{"formula": "Mo2SiGe", "sg": "Cmmm", "xc": "PBEsol", "average DOS within approximately ±0.2 eV of the Fermi level [states/eV per atom]": 0.812, "mean magnitude of the group velocity on the Fermi surface [10⁵ m/s]": 5.404, "G_Hill [GPa]": 58.46, "VRH Young's modulus [GPa]": 159.8, "Hill-averaged Poisson ratio": 0.367, "longitudinal wave speed c_L in a polycrystal [km/s]": 5.793}
{"formula": "Ta3W2Ru", "sg": "P4/mmm", "xc": "HSEsol", "average DOS within approximately ±0.2 eV of the Fermi level [states/eV per atom]": 0.357}
{"formula": "NbAgCo4", "sg": "F-43m", "xc": "HSE06", "average DOS within approximately ±0.2 eV of the Fermi level [states/eV per atom]": 0.604, "spin polarisation near the Fermi level [%]": -51.82, "maximum atom-resolved spin moment [Bohr magnetons]": 2.025}
{"formula": "PtAu5", "sg": "Cmmm", "xc": "LDA", "average DOS within approximately ±0.2 eV of the Fermi level [states/eV per atom]": 0.335}
{"formula": "Pd2NiSi6", "sg": "P-3m1", "xc": "HSE06", "average DOS within approximately ±0.2 eV of the Fermi level [states/eV per atom]": 0.271}
{"formula": "MgAgCu", "sg": "P4/nmm", "xc": "HISS+SOC", "average DOS within approximately ±0.2 eV of the Fermi level [states/eV per atom]": 0.254}
{"formula": "Ca3Mg3In2", "sg": "P-62m", "xc": "PBEsol", "remark": "doubtful", "average DOS within approximately ±0.2 eV of the Fermi level [states/eV per atom]": 0.556}
{"formula": "NiAgIn4", "sg": "P4/mmm", "xc": "HSE12s+SOC", "average DOS within approximately ±0.2 eV of the Fermi level [states/eV per atom]": 0.293}
{"formula": "SrAlGa4", "sg": "P6/mmm", "case": "lattice parameters set to SrMgGa4 values", "xc": "rMS-RPBEl", "average DOS within approximately ±0.2 eV of the Fermi level [states/eV per atom]": 0.352}
{"formula": "TiAuGa2", "sg": "P4/mmm", "case": "lattice parameters set to TiAuAl2 values", "xc": "BLYP", "average DOS within approximately ±0.2 eV of the Fermi level [states/eV per atom]": 0.507, "mean magnitude of the group velocity on the Fermi surface [10⁵ m/s]": 4.526}
{"formula": "Zr2VAl3", "sg": "R-3m", "xc": "PBEsol", "average DOS within approximately ±0.2 eV of the Fermi level [states/eV per atom]": 1.010, "spin polarisation near the Fermi level [%]": -2.03, "maximum atom-resolved spin moment [Bohr magnetons]": 0.150}
{"formula": "ordered In0.5Al0.25Ga0.25Se", "sg": "I-42m", "xc": "LDA", "average DOS within approximately ±0.2 eV of the Fermi level [states/eV per atom]": 0.115}
{"formula": "Sc2Ni2Si", "sg": "Immm", "case": "-2.25% isotropic strain within the (001) plane", "xc": "PBEsol", "average DOS within approximately ±0.2 eV of the Fermi level [states/eV per atom]": 0.835, "E(ε) − E(0) [meV atom⁻¹]": 13.15, "average in-plane stress (tensile positive) [GPa]": -6.407}
{"formula": "VTe2", "sg": "P-3m1", "xc": "r2SCAN+D3(BJ)", "remark": "doubtful: the cells may be in different spin or electronic states, so their differences needn't come from the stated change", "average DOS within approximately ±0.2 eV of the Fermi level [states/eV per atom]": 0.727, "mean magnitude of the group velocity on the Fermi surface [10⁵ m/s]": 2.459, "spin polarisation near the Fermi level [%]": 73.56, "maximum atom-resolved spin moment [Bohr magnetons]": 1.635}
{"formula": "ordered Ge0.5Sn0.5", "sg": "Pmna", "xc": "r2SCAN+rVV10", "average DOS within approximately ±0.2 eV of the Fermi level [states/eV per atom]": 0.072}
{"formula": "YAgP", "sg": "P-6m2", "xc": "r2SCAN", "average DOS within approximately ±0.2 eV of the Fermi level [states/eV per atom]": 0.494, "mean magnitude of the group velocity on the Fermi surface [10⁵ m/s]": 4.474, "free-carrier plasma energy averaged over all directions [eV]": 3.821, "free-carrier plasma energy in the ab plane [eV]": 3.836, "intraband plasma frequency ω_p (E ∥ c) [eV]": 3.791, "orientation-averaged ρλ product [10⁻¹⁶ Ω m²]": 16.12}